Task: estimate the PBE0-D3(BJ)//ωB97X-D3(BJ) result for the homogeneous gas reaction AlH(CH3)2 + CH3 → AlH(CH2)(CH3) + CH4 (abstraction route).
Answer: reaction enthalpy ΔH_r (298 K) -27.3 kJ mol⁻¹

Task: estimate the PW6B95-D3(BJ)//ωB97X-D3(BJ) result for the gas-phase reaction Si(CH3)3(N(CH3)2) + cyclo[OSiH2OSiH2] → Si(CH3)3(OSiH2OSiH2N(CH3)2) (second reactant: a molecular model of a siloxane ring of two Si; surface modeled: silica) (remark: not checked against measurements).
Answer: reaction enthalpy ΔH_r (298 K) -159.2 kJ mol⁻¹

Q: What does ωB97M(2)//PBE0-D3(BJ) give for the gas-phase reaction Sn(tBu)Cl3 → SnHCl3 + Me2C=CH2 (remark: not checked against measurements)?
A: The ΔrH(298 K) is 122.1 kJ mol⁻¹.

Q: What does ωB97M-V//PBE0-D3(BJ) give for the gas-phase reaction Nb((CH3)3CN)(N(CH3)2)3 → Nb(N(CH3)2)3 + (CH3)3CN (remark: not checked against measurements; unsure, as CCSD(T) disagrees; a species has a lower, rearranged form)?
A: The heat of reaction, ΔH, at 298 K is 538.2 kJ mol⁻¹.